Relaxed structures from a DFT study of the etch step (*Ge)3GeH + MeOH(g) → (*Ge)3Ge(OCH3) + H2(g) (MeOH replacing H) on Ge(111), with one H on each top Ge atom

They can include metastable forms, forms that only their symmetry keeps from distorting, and reference structures, such as a clean host or a free molecule. Many lattices were held, and may come from another functional. Learned potentials proposed many of the starting structures, and made any amorphous part.

A slab (1 C, 54 Ge, 22 H and 1 O atoms), relaxed in r2SCAN+rVV10 with the first 27 atoms held:
78
Lattice="11.9997 0 0 -5.9999 10.3921 0 0 0 27.5" pbc="T T F"
H 0 0 6
H 4 0 6
H 8 0 6
H -2 3.464 6
H 2 3.464 6
H 6 3.464 6
H -4 6.928 6
H 0 6.928 6
H 4 6.928 6
Ge 0 0 7.541
Ge 4 0 7.541
Ge 8 0 7.541
Ge -2 3.464 7.541
Ge 2 3.464 7.541
Ge 6 3.464 7.541
Ge -4 6.928 7.541
Ge 0 6.928 7.541
Ge 4 6.928 7.541
Ge 0 2.309 8.358
Ge 4 2.309 8.358
Ge 8 2.309 8.358
Ge -2 5.773 8.358
Ge 2 5.773 8.358
Ge 6 5.773 8.358
Ge -4 9.237 8.358
Ge 0 9.237 8.358
Ge 4 9.237 8.358
Ge 0 2.315 10.796
Ge 4.001 2.31 10.793
Ge 8.001 2.31 10.793
Ge -1.995 5.771 10.796
Ge 1.995 5.776 10.801
Ge 6.001 5.772 10.794
Ge -3.999 9.239 10.786
Ge 0.003 9.237 10.797
Ge 3.994 9.236 10.798
Ge 2.001 1.154 11.604
Ge 6.002 1.155 11.611
Ge 10.002 1.155 11.61
Ge 0.002 4.618 11.636
Ge 3.999 4.619 11.612
Ge 8.004 4.618 11.614
Ge -2.001 8.083 11.599
Ge 2 8.081 11.64
Ge 6.003 8.085 11.598
Ge 2.004 1.158 14.042
Ge -1.996 8.082 14.034
Ge 6.013 8.089 14.035
Ge 6.001 1.154 14.054
Ge 10.003 1.157 14.052
Ge 0.003 4.618 14.086
Ge 3.998 4.611 14.057
Ge 8.003 4.617 14.057
Ge 1.995 8.081 14.093
Ge 0.007 0.002 14.83
Ge 8.005 0.007 14.85
Ge 6.002 3.463 14.843
Ge -3.993 6.93 14.829
Ge 4.022 6.929 14.818
Ge -2 10.387 14.829
Ge 2.003 3.453 14.86
Ge 10 3.46 14.855
Ge -0.016 6.929 14.859
H 8.008 0.024 16.401
H 2.026 3.397 16.404
H 9.99 3.447 16.405
H 6.001 3.461 16.394
H -3.994 6.941 16.38
H 4.105 6.945 16.366
H -0.105 6.962 16.398
H -5.985 10.385 16.381
H -1.997 10.377 16.38
H 2.854 5.664 17.313
O 1.952 5.737 17.646
H 2.03 7.832 17.689
C 1.852 6.971 18.346
H 0.833 7.035 18.729
H 2.548 7.018 19.192

A slab (1 C, 54 Ge, 22 H and 1 O atoms), relaxed in r2SCAN+rVV10 with the first 27 atoms held:
78
Lattice="11.9997 0 0 -5.9999 10.3921 0 0 0 27.5" pbc="T T F"
H 0 0 6
H 4 0 6
H 8 0 6
H -2 3.464 6
H 2 3.464 6
H 6 3.464 6
H -4 6.928 6
H 0 6.928 6
H 4 6.928 6
Ge 0 0 7.541
Ge 4 0 7.541
Ge 8 0 7.541
Ge -2 3.464 7.541
Ge 2 3.464 7.541
Ge 6 3.464 7.541
Ge -4 6.928 7.541
Ge 0 6.928 7.541
Ge 4 6.928 7.541
Ge 0 2.309 8.358
Ge 4 2.309 8.358
Ge 8 2.309 8.358
Ge -2 5.773 8.358
Ge 2 5.773 8.358
Ge 6 5.773 8.358
Ge -4 9.237 8.358
Ge 0 9.237 8.358
Ge 4 9.237 8.358
Ge 0.001 2.31 10.794
Ge 4.002 2.304 10.786
Ge 8.001 2.313 10.795
Ge -2.001 5.771 10.797
Ge 2 5.772 10.796
Ge 6.005 5.776 10.799
Ge -3.998 9.235 10.797
Ge 0.003 9.235 10.795
Ge 4.006 9.234 10.799
Ge 2.002 1.154 11.608
Ge 6.003 1.153 11.605
Ge 10.002 1.154 11.611
Ge 0.001 4.618 11.617
Ge 4.004 4.611 11.596
Ge 8.002 4.618 11.628
Ge -1.996 8.08 11.613
Ge 2.006 8.08 11.62
Ge 6.004 8.082 11.635
Ge 2.004 1.158 14.048
Ge 6 1.155 14.044
Ge 4.004 4.576 14.033
Ge 10.005 1.158 14.053
Ge 0.004 4.619 14.062
Ge 8.001 4.618 14.073
Ge -1.998 8.08 14.055
Ge 1.997 8.086 14.07
Ge 6.009 8.086 14.089
Ge 0.01 0.011 14.845
Ge 8 0.01 14.832
Ge 2.002 3.459 14.849
Ge 4.001 6.875 14.799
Ge -1.996 10.391 14.833
Ge -1.995 3.463 14.852
Ge 6.004 3.453 14.851
Ge -3.989 6.926 14.862
Ge -0.001 6.927 14.851
H 0.027 0.041 16.395
H 4.011 0.002 16.384
H 7.987 0.036 16.383
H 5.989 3.436 16.398
H -1.992 3.454 16.402
H 2.018 3.452 16.397
H -3.964 6.929 16.41
H -0.006 6.926 16.401
O 4 6.64 16.589
H 2.878 8.275 17.249
H 4.642 8.525 17.24
C 3.847 7.785 17.412
H 5.818 5.682 18.119
H 3.902 7.458 18.453
H 6.337 5.615 18.65

A slab (1 C, 54 Ge, 22 H and 1 O atoms), relaxed in r2SCAN+rVV10 with the first 27 atoms held:
78
Lattice="11.9997 0 0 -5.9999 10.3921 0 0 0 27.5" pbc="T T F"
H 0 0 6
H 4 0 6
H 8 0 6
H -2 3.464 6
H 2 3.464 6
H 6 3.464 6
H -4 6.928 6
H 0 6.928 6
H 4 6.928 6
Ge 0 0 7.541
Ge 4 0 7.541
Ge 8 0 7.541
Ge -2 3.464 7.541
Ge 2 3.464 7.541
Ge 6 3.464 7.541
Ge -4 6.928 7.541
Ge 0 6.928 7.541
Ge 4 6.928 7.541
Ge 0 2.309 8.358
Ge 4 2.309 8.358
Ge 8 2.309 8.358
Ge -2 5.773 8.358
Ge 2 5.773 8.358
Ge 6 5.773 8.358
Ge -4 9.237 8.358
Ge 0 9.237 8.358
Ge 4 9.237 8.358
Ge -0.006 2.302 10.795
Ge 4 2.302 10.787
Ge 8.003 2.302 10.796
Ge -2.001 5.77 10.793
Ge 1.997 5.77 10.793
Ge 6 5.774 10.797
Ge -4.004 9.232 10.797
Ge -0.001 9.233 10.793
Ge 4.003 9.235 10.801
Ge 10 1.149 11.635
Ge 2.002 1.152 11.6
Ge 6.001 1.151 11.608
Ge -0.001 4.613 11.609
Ge 4.001 4.61 11.596
Ge 8.001 4.614 11.609
Ge -2 8.079 11.612
Ge 2.002 8.08 11.61
Ge 5.999 8.079 11.639
Ge 1.997 1.143 14.035
Ge 6 1.145 14.047
Ge 4 4.597 14.032
Ge 9.998 1.143 14.084
Ge -0.001 4.609 14.051
Ge 8.002 4.611 14.052
Ge -2 8.078 14.055
Ge 1.996 8.079 14.053
Ge 6 8.081 14.093
Ge 2.002 3.449 14.826
Ge -1.998 3.459 14.849
Ge 6.003 3.454 14.831
Ge -3.992 6.915 14.849
Ge 0.002 6.918 14.838
Ge 3.992 6.899 14.816
Ge -2.002 10.39 14.832
Ge 0.01 0.006 14.862
Ge 1.993 10.384 14.857
H 3.995 0.001 16.383
H 0.08 0.063 16.402
H 2.014 3.448 16.377
H -1.995 3.475 16.399
H 5.993 3.458 16.382
H 3.962 6.821 16.363
H -3.971 6.902 16.4
H 0.007 6.916 16.389
H 1.955 10.385 16.404
H 3.544 8.534 17.327
H 5.844 8.112 17.57
O 4.076 9.229 17.732
C 5.213 8.609 18.319
H 5.797 9.4 18.79
H 4.932 7.877 19.086

A slab (1 C, 54 Ge, 22 H and 1 O atoms), relaxed in r2SCAN+rVV10 with the first 27 atoms held:
78
Lattice="11.9997 0 0 -5.9999 10.3921 0 0 0 27.5" pbc="T T F"
H 0 0 6
H 4 0 6
H 8 0 6
H -2 3.464 6
H 2 3.464 6
H 6 3.464 6
H -4 6.928 6
H 0 6.928 6
H 4 6.928 6
Ge 0 0 7.541
Ge 4 0 7.541
Ge 8 0 7.541
Ge -2 3.464 7.541
Ge 2 3.464 7.541
Ge 6 3.464 7.541
Ge -4 6.928 7.541
Ge 0 6.928 7.541
Ge 4 6.928 7.541
Ge 0 2.309 8.358
Ge 4 2.309 8.358
Ge 8 2.309 8.358
Ge -2 5.773 8.358
Ge 2 5.773 8.358
Ge 6 5.773 8.358
Ge -4 9.237 8.358
Ge 0 9.237 8.358
Ge 4 9.237 8.358
Ge -0.004 2.306 10.792
Ge 3.993 2.305 10.791
Ge 7.994 2.305 10.792
Ge -2.005 5.77 10.793
Ge 1.994 5.78 10.798
Ge 5.994 5.769 10.792
Ge -4.004 9.233 10.793
Ge 0.004 9.229 10.799
Ge 3.989 9.23 10.799
Ge 1.996 1.15 11.61
Ge 5.994 1.149 11.603
Ge 9.997 1.15 11.604
Ge -0.003 4.615 11.605
Ge 3.993 4.615 11.603
Ge 7.996 4.614 11.608
Ge -2.001 8.079 11.607
Ge 5.996 8.078 11.606
Ge 1.998 8.08 11.657
Ge 6.003 1.149 14.042
Ge 9.997 1.148 14.043
Ge -0.003 4.615 14.044
Ge 3.999 4.614 14.042
Ge 7.999 4.613 14.05
Ge -1.998 8.075 14.047
Ge 6.001 8.077 14.046
Ge 1.999 1.148 14.052
Ge 2 8.079 14.119
Ge 2 3.461 14.829
Ge 5.998 3.457 14.827
Ge 10.003 3.455 14.829
Ge -3.998 6.923 14.831
Ge 4.017 6.913 14.848
Ge -1.995 10.386 14.829
Ge 5.997 10.385 14.834
Ge 8.001 0.012 14.855
Ge -0.011 6.912 14.857
H 8.009 0.098 16.398
H -1.99 3.455 16.381
H 2.005 3.466 16.382
H 5.999 3.455 16.379
H -3.994 6.923 16.383
H -0.071 6.864 16.402
H 4.099 6.86 16.389
H -1.987 10.382 16.382
H 6 10.382 16.385
O 2.108 8.169 17.668
H 2.493 7.345 17.982
H 0.608 9.448 18.139
H 0.288 7.774 18.629
C 1.062 8.547 18.555
H 1.44 8.778 19.558

A slab (1 C, 54 Ge, 22 H and 1 O atoms), relaxed in r2SCAN+rVV10 with the first 27 atoms held:
78
Lattice="11.9997 0 0 -5.9999 10.3921 0 0 0 27.5" pbc="T T F"
H 0 0 6
H 4 0 6
H 8 0 6
H -2 3.464 6
H 2 3.464 6
H 6 3.464 6
H -4 6.928 6
H 0 6.928 6
H 4 6.928 6
Ge 0 0 7.541
Ge 4 0 7.541
Ge 8 0 7.541
Ge -2 3.464 7.541
Ge 2 3.464 7.541
Ge 6 3.464 7.541
Ge -4 6.928 7.541
Ge 0 6.928 7.541
Ge 4 6.928 7.541
Ge 0 2.309 8.358
Ge 4 2.309 8.358
Ge 8 2.309 8.358
Ge -2 5.773 8.358
Ge 2 5.773 8.358
Ge 6 5.773 8.358
Ge -4 9.237 8.358
Ge 0 9.237 8.358
Ge 4 9.237 8.358
Ge -0.001 2.306 10.794
Ge 4.001 2.307 10.79
Ge 8.002 2.31 10.793
Ge -1.997 5.773 10.793
Ge 2 5.776 10.797
Ge 6.002 5.772 10.793
Ge -3.999 9.234 10.794
Ge 0.006 9.234 10.797
Ge 3.996 9.232 10.798
Ge 10 1.15 11.613
Ge 2.002 1.152 11.605
Ge 6.003 1.154 11.605
Ge 0.001 4.616 11.611
Ge 4.001 4.615 11.604
Ge 8.004 4.618 11.611
Ge -1.996 8.082 11.613
Ge 2.001 8.079 11.64
Ge 6.001 8.08 11.612
Ge 2.003 1.151 14.045
Ge 5.999 1.152 14.044
Ge 4.001 4.613 14.043
Ge 10.001 1.151 14.058
Ge 0.003 4.614 14.055
Ge 8.003 4.613 14.053
Ge -1.996 8.076 14.056
Ge 2.009 8.075 14.091
Ge 5.999 8.072 14.055
Ge 7.995 0.005 14.846
Ge -1.996 3.459 14.845
Ge 2.005 3.458 14.835
Ge 6.001 3.46 14.833
Ge -3.997 6.922 14.841
Ge -5.993 10.385 14.832
Ge -1.997 10.388 14.832
Ge 0.001 6.92 14.855
Ge 4.012 6.907 14.855
H 0.034 0.002 16.384
H 4.007 0 16.383
H 7.969 0.051 16.395
H -1.993 3.458 16.395
H 2.014 3.453 16.385
H 6.002 3.456 16.383
H -3.994 6.92 16.393
H -0.01 6.909 16.406
H 4.05 6.856 16.393
H 4.02 9.272 17.368
H 2.61 8.436 18.042
C 3.586 8.857 18.287
O 4.372 7.799 18.815
H 5.247 8.145 19.012
H 3.445 9.67 19.009

A slab (1 C, 54 Ge, 20 H and 1 O atoms), relaxed in r2SCAN+rVV10 with the first 27 atoms held:
76
Lattice="11.9997 0 0 -5.9999 10.3921 0 0 0 27.5" pbc="T T F"
H 0 0 6
H 4 0 6
H 8 0 6
H -2 3.464 6
H 2 3.464 6
H 6 3.464 6
H -4 6.928 6
H 0 6.928 6
H 4 6.928 6
Ge 0 0 7.541
Ge 4 0 7.541
Ge 8 0 7.541
Ge -2 3.464 7.541
Ge 2 3.464 7.541
Ge 6 3.464 7.541
Ge -4 6.928 7.541
Ge 0 6.928 7.541
Ge 4 6.928 7.541
Ge 0 2.309 8.358
Ge 4 2.309 8.358
Ge 8 2.309 8.358
Ge -2 5.773 8.358
Ge 2 5.773 8.358
Ge 6 5.773 8.358
Ge -4 9.237 8.358
Ge 0 9.237 8.358
Ge 4 9.237 8.358
Ge -0.001 2.313 10.795
Ge 3.998 2.305 10.786
Ge 7.999 2.307 10.793
Ge -2 5.77 10.795
Ge 1.999 5.778 10.796
Ge 6.002 5.775 10.796
Ge -4.001 9.236 10.795
Ge -0.001 9.232 10.795
Ge 4.002 9.236 10.798
Ge 1.999 1.155 11.608
Ge 5.997 1.151 11.604
Ge 10.001 1.154 11.613
Ge 0.003 4.62 11.618
Ge 4 4.612 11.597
Ge 8 4.615 11.613
Ge -2.001 8.079 11.613
Ge 2.003 8.084 11.625
Ge 6.001 8.082 11.626
Ge 2.004 1.158 14.048
Ge 5.998 1.155 14.043
Ge 4.002 4.579 14.035
Ge 10.002 1.156 14.057
Ge 0.002 4.618 14.063
Ge 7.999 4.617 14.057
Ge -2.005 8.079 14.057
Ge 1.991 8.085 14.076
Ge 6.003 8.083 14.076
Ge 0.01 0.007 14.839
Ge 7.996 0.011 14.838
Ge -1.999 3.464 14.845
Ge 6.006 3.455 14.843
Ge 3.997 6.88 14.8
Ge -1.997 10.391 14.835
Ge 2 3.459 14.851
Ge -3.998 6.923 14.853
Ge -0.008 6.925 14.854
H 0.029 0.026 16.39
H 4.008 0.002 16.385
H 7.981 0.039 16.388
H 5.999 3.447 16.391
H -1.997 3.459 16.395
H 2.016 3.452 16.399
H -3.981 6.916 16.402
H -0.013 6.924 16.404
O 4.016 6.676 16.593
H 4.292 8.688 17.126
H 2.629 8.07 17.297
C 3.691 7.804 17.389
H 3.897 7.546 18.431

A slab (1 C, 54 Ge, 20 H and 1 O atoms), relaxed in r2SCAN+rVV10 with the first 27 atoms held:
76
Lattice="11.9997 0 0 -5.9999 10.3921 0 0 0 27.5" pbc="T T F"
H 0 0 6
H 4 0 6
H 8 0 6
H -2 3.464 6
H 2 3.464 6
H 6 3.464 6
H -4 6.928 6
H 0 6.928 6
H 4 6.928 6
Ge 0 0 7.541
Ge 4 0 7.541
Ge 8 0 7.541
Ge -2 3.464 7.541
Ge 2 3.464 7.541
Ge 6 3.464 7.541
Ge -4 6.928 7.541
Ge 0 6.928 7.541
Ge 4 6.928 7.541
Ge 0 2.309 8.358
Ge 4 2.309 8.358
Ge 8 2.309 8.358
Ge -2 5.773 8.358
Ge 2 5.773 8.358
Ge 6 5.773 8.358
Ge -4 9.237 8.358
Ge 0 9.237 8.358
Ge 4 9.237 8.358
Ge 0.001 2.311 10.796
Ge 3.999 2.311 10.796
Ge 8.001 2.305 10.793
Ge -2 5.769 10.794
Ge 2.002 5.772 10.796
Ge 6.001 5.774 10.798
Ge -4.002 9.24 10.797
Ge -0.005 9.237 10.786
Ge 4.005 9.237 10.796
Ge 2.001 1.156 11.618
Ge 6 1.151 11.606
Ge 10.003 1.153 11.616
Ge 0.003 4.619 11.617
Ge 4.004 4.619 11.623
Ge 8.001 4.613 11.61
Ge -2.001 8.079 11.605
Ge 1.997 8.086 11.594
Ge 6.003 8.08 11.629
Ge 6.002 1.146 14.046
Ge -1.995 8.08 14.045
Ge 1.966 8.099 14.03
Ge 10 1.147 14.06
Ge 2.001 1.155 14.061
Ge 0.002 4.615 14.061
Ge 4.003 4.611 14.074
Ge 8.005 4.61 14.053
Ge 6.01 8.082 14.08
Ge 6.01 3.449 14.838
Ge -1.995 3.457 14.846
Ge -3.982 6.919 14.836
Ge -0.004 6.924 14.844
Ge 3.96 6.951 14.797
Ge -1.996 10.386 14.835
Ge 1.999 10.391 14.847
Ge 0.005 0.001 14.854
Ge 2 3.46 14.855
H 0.011 0.011 16.404
H 6.028 3.418 16.389
H -1.996 3.458 16.397
H 1.997 3.45 16.405
H -3.943 6.914 16.386
H 0.003 6.939 16.391
H -1.985 10.379 16.386
H 1.99 10.38 16.395
O 3.762 7.06 16.586
H 5.114 5.582 17.202
H 5.725 7.254 17.281
C 4.834 6.625 17.407
H 4.504 6.695 18.446

A slab (1 C, 54 Ge, 20 H and 1 O atoms), relaxed in r2SCAN+rVV10 with the first 27 atoms held:
76
Lattice="11.9997 0 0 -5.9999 10.3921 0 0 0 27.5" pbc="T T F"
H 0 0 6
H 4 0 6
H 8 0 6
H -2 3.464 6
H 2 3.464 6
H 6 3.464 6
H -4 6.928 6
H 0 6.928 6
H 4 6.928 6
Ge 0 0 7.541
Ge 4 0 7.541
Ge 8 0 7.541
Ge -2 3.464 7.541
Ge 2 3.464 7.541
Ge 6 3.464 7.541
Ge -4 6.928 7.541
Ge 0 6.928 7.541
Ge 4 6.928 7.541
Ge 0 2.309 8.358
Ge 4 2.309 8.358
Ge 8 2.309 8.358
Ge -2 5.773 8.358
Ge 2 5.773 8.358
Ge 6 5.773 8.358
Ge -4 9.237 8.358
Ge 0 9.237 8.358
Ge 4 9.237 8.358
Ge -0.001 2.309 10.794
Ge 4.001 2.312 10.796
Ge 8 2.309 10.794
Ge -2 5.772 10.794
Ge 2.002 5.776 10.8
Ge 5.998 5.772 10.796
Ge -3.994 9.241 10.787
Ge 0.004 9.237 10.797
Ge 3.997 9.237 10.796
Ge 2.002 1.155 11.609
Ge 6.001 1.155 11.613
Ge 10 1.153 11.615
Ge 0.002 4.618 11.612
Ge 4 4.619 11.63
Ge 7.999 4.618 11.612
Ge -1.997 8.082 11.607
Ge 2.002 8.081 11.633
Ge 6.007 8.086 11.594
Ge 1.999 1.15 14.049
Ge -2.001 8.082 14.047
Ge 6.036 8.1 14.03
Ge 6.001 1.155 14.056
Ge 10.001 1.15 14.058
Ge -0.003 4.614 14.055
Ge 4 4.611 14.083
Ge 7.998 4.618 14.055
Ge 1.996 8.083 14.086
Ge 0.005 0.001 14.847
Ge 1.994 3.451 14.843
Ge 9.997 3.46 14.842
Ge -3.991 6.925 14.843
Ge -0.01 6.922 14.843
Ge 4.049 6.952 14.804
Ge -1.998 10.39 14.836
Ge 7.999 0.004 14.854
Ge 6.006 3.459 14.855
H 7.999 0.016 16.404
H 1.981 3.418 16.393
H 6.023 3.443 16.404
H -1.998 3.461 16.392
H -3.99 6.935 16.391
H -0.038 6.917 16.393
H -5.985 10.38 16.395
H -1.998 10.384 16.386
O 4.268 7.065 16.591
H 2.958 5.543 17.196
H 2.323 7.201 17.346
C 3.228 6.583 17.427
H 3.586 6.626 18.459

A slab (1 C, 54 Ge, 20 H and 1 O atoms), relaxed in r2SCAN+rVV10 with the first 27 atoms held:
76
Lattice="11.9997 0 0 -5.9999 10.3921 0 0 0 27.5" pbc="T T F"
H 0 0 6
H 4 0 6
H 8 0 6
H -2 3.464 6
H 2 3.464 6
H 6 3.464 6
H -4 6.928 6
H 0 6.928 6
H 4 6.928 6
Ge 0 0 7.541
Ge 4 0 7.541
Ge 8 0 7.541
Ge -2 3.464 7.541
Ge 2 3.464 7.541
Ge 6 3.464 7.541
Ge -4 6.928 7.541
Ge 0 6.928 7.541
Ge 4 6.928 7.541
Ge 0 2.309 8.358
Ge 4 2.309 8.358
Ge 8 2.309 8.358
Ge -2 5.773 8.358
Ge 2 5.773 8.358
Ge 6 5.773 8.358
Ge -4 9.237 8.358
Ge 0 9.237 8.358
Ge 4 9.237 8.358
Ge 0.003 2.311 10.796
Ge 4.006 2.311 10.797
Ge 8.002 2.309 10.797
Ge -1.997 5.77 10.797
Ge 2.004 5.777 10.8
Ge 6.004 5.772 10.798
Ge -3.991 9.24 10.789
Ge 0.006 9.237 10.797
Ge 4.002 9.238 10.797
Ge 2.006 1.155 11.608
Ge 6.005 1.153 11.619
Ge 10.004 1.154 11.618
Ge 0.005 4.619 11.619
Ge 4.003 4.62 11.624
Ge 8.004 4.617 11.622
Ge -1.994 8.081 11.611
Ge 2.005 8.083 11.629
Ge 6.01 8.085 11.601
Ge 2 1.151 14.048
Ge 6.034 8.102 14.039
Ge 9.999 1.149 14.063
Ge 6.002 1.153 14.063
Ge -0.004 4.615 14.065
Ge 4 4.608 14.075
Ge 7.999 4.62 14.067
Ge -2.002 8.083 14.053
Ge 1.996 8.082 14.081
Ge 4 -0.001 14.844
Ge 1.995 3.451 14.845
Ge -0.009 6.926 14.849
Ge 4.044 6.946 14.802
Ge 0.005 0.005 14.85
Ge 8 0 14.86
Ge 6.004 3.459 14.856
Ge 9.998 3.459 14.851
Ge -3.993 6.928 14.853
H 8 0.011 16.41
H 1.985 3.417 16.395
H 6.011 3.45 16.407
H -1.995 3.458 16.402
H -3.991 6.938 16.401
H -0.033 6.93 16.4
H -5.98 10.388 16.398
H -2.003 10.387 16.395
O 4.227 7.053 16.593
H 2.319 6.409 17.18
H 3.603 5.176 17.269
C 3.384 6.245 17.398
H 3.567 6.513 18.442

A slab (1 C, 54 Ge, 20 H and 1 O atoms), relaxed in r2SCAN+rVV10 with the first 27 atoms held:
76
Lattice="11.9997 0 0 -5.9999 10.3921 0 0 0 27.5" pbc="T T F"
H 0 0 6
H 4 0 6
H 8 0 6
H -2 3.464 6
H 2 3.464 6
H 6 3.464 6
H -4 6.928 6
H 0 6.928 6
H 4 6.928 6
Ge 0 0 7.541
Ge 4 0 7.541
Ge 8 0 7.541
Ge -2 3.464 7.541
Ge 2 3.464 7.541
Ge 6 3.464 7.541
Ge -4 6.928 7.541
Ge 0 6.928 7.541
Ge 4 6.928 7.541
Ge 0 2.309 8.358
Ge 4 2.309 8.358
Ge 8 2.309 8.358
Ge -2 5.773 8.358
Ge 2 5.773 8.358
Ge 6 5.773 8.358
Ge -4 9.237 8.358
Ge 0 9.237 8.358
Ge 4 9.237 8.358
Ge 0.001 2.313 10.794
Ge 4.001 2.305 10.786
Ge 8.001 2.309 10.794
Ge -1.998 5.772 10.796
Ge 2.002 5.779 10.796
Ge 6.004 5.777 10.798
Ge -4.002 9.235 10.797
Ge 0 9.234 10.795
Ge 4.004 9.236 10.799
Ge 2.002 1.154 11.607
Ge 6 1.152 11.605
Ge 10.003 1.155 11.611
Ge 0.005 4.621 11.617
Ge 4.003 4.612 11.596
Ge 8.003 4.617 11.615
Ge -2 8.081 11.613
Ge 2.005 8.086 11.623
Ge 6.001 8.082 11.636
Ge 2.004 1.16 14.048
Ge 5.999 1.159 14.045
Ge 4 4.58 14.033
Ge 10.003 1.162 14.054
Ge 0.002 4.622 14.062
Ge 7.997 4.621 14.06
Ge -2 8.082 14.056
Ge 1.994 8.09 14.073
Ge 6.002 8.087 14.09
Ge 0.008 0.014 14.844
Ge 4.003 0.001 14.834
Ge 7.997 0.015 14.834
Ge -1.999 3.469 14.847
Ge 6.003 3.46 14.848
Ge 3.995 6.877 14.804
Ge 1.998 3.46 14.851
Ge -3.993 6.927 14.857
Ge -0.003 6.93 14.852
H 0.026 0.043 16.394
H 4.009 0.004 16.385
H 7.984 0.042 16.384
H -1.995 3.461 16.397
H 2.016 3.454 16.398
H 5.996 3.45 16.396
H -3.972 6.918 16.406
H -0.008 6.929 16.402
O 3.988 6.638 16.592
H 4.613 8.532 17.234
H 2.853 8.254 17.278
C 3.834 7.779 17.419
H 3.913 7.449 18.458
